DFT results

With r2SCAN, we obtain for orthorhombic Fe₂U₃Si₇ (Cmmm) a net magnetic moment μ of 0.00 Bohr magnetons per atom.
With r²SCAN+rVV10, we obtain for orthorhombic CaTlBr₃ (Pnma) a mean atomic volume of 32.6 Å³/atom.